a-SiO₂ with OH coverage of 4.1 nm⁻², C atom (in a molecule with no bond to the surface; bonded to H and 2 C; one of 5 alike) of intact adsorbed benzaldehyde, coverage 0.69 per nm²; PBEsol ΔSCF on r²SCAN+rVV10 geometries (remark: not checked against measurements; one small patch, and a learned potential made the glass; the surface is metastable, as it has a lower form; at best metastable, as a reacted form is lower); core-level C 1s binding-energy shift (relative to C bonded to H and 2 C in gaseous benzaldehyde, 1.39 and 1.39 Å from its heavy neighbours) -0.57 eV
reaction Ru(chd)* + O* → Ru* + cyclo[CH(O)CH2CH2CHCHCH]* on Ru(0001), chd: 1,3-cyclohexadiene; harmonic transition-state theory on RPBE//rev-vdW-DF2; log10 of the forward rate coefficient in s⁻¹ per surface site at 200 °C, for unit coverages of the reactants -17.1; log10 of the forward rate coefficient in s⁻¹ per surface site at 300 °C, for unit coverages of the reactants -12.1; log10 of the forward rate coefficient in s⁻¹ per surface site at 400 °C, for unit coverages of the reactants -8.5; log10 kb (s⁻¹ per site, unit coverages) at 300 °C 0.1
amorphous phase of InGaZnO₄ (270 K/ps quench), Zn atom (neighbours O at 1.93, 1.96, 2.17 and 2.38 Å; H at 1.66 Å; nearest metal In at 2.65 Å; 1.66 Å from the defect) at an O vacancy holding one H (charge -1; as H on metal; the missing O was bonded to 1 In, 1 Ga and 1 Zn; nearest metals Zn at 1.6 Å, In at 2.0 Å, Ga at 2.5 Å, Zn at 3.1 Å and Zn at 3.5 Å); HSE06 on r²SCAN geometries (remark: such values missed their lab check; a learned potential made the glass; it may ionize in a larger cell; metals trap two of the electrons, and in HSE06 such forms are almost never as stable as charge +1; includes a lasting rearrangement of the glass); zinc-67 quadrupolar coupling C_Q 44.4 MHz; EFG asymmetry parameter η 0.38
a-HfO₂ with OH coverage of 6.7 nm⁻², C atom (bonded to 3 H and Si; one of 2 alike) of intact adsorbed SiMe2(NMe2)2, coverage 0.84 per nm²; r²SCAN on r²SCAN+rVV10 geometries (remark: one small patch, and a learned potential made the glass); ground-state Bader charge of C -0.79 e; final-state Bader charge of C, including the core-hole charge -1.42 e; core-hole-induced increase in the adsorbate's Bader electron count (overestimates CT) 0.09; spread of the C 1s initial-state shifts across like atoms (highest minus lowest) 0.25 eV
diamond cubic Si (Fd-3m), In migration by the vacancy mechanism, path: the lowest for long-range travel, on Si's site, paired with a vacancy of Si, charge 0; PBEsol; activation energy for migration 1.99 eV
the reaction Mo(C6H6)* → Mo* + C6H6* on Mo(110); RPBE//rev-vdW-DF2 (remark: this method puts whole depositions too far uphill); reaction energy with each species adsorbed separately -0.11 eV
β-Si3N4(0001) with 6.0 NH2 and 6.0 NH per nm², O atom (bonded to C and Ti; accepting an H bond from N; one of 4 alike) of intact adsorbed Ti(OiPr)4, coverage 0.67 per nm²; r²SCAN on r²SCAN+rVV10 geometries; ground-state Bader charge of O -1.18 e; final-state Bader charge of O, including the core-hole charge -0.71 e; core-hole-induced increase in the adsorbate's Bader electron count (overestimates CT) 0.09; spread of the O 1s initial-state shifts across like atoms (highest minus lowest) 0.09 eV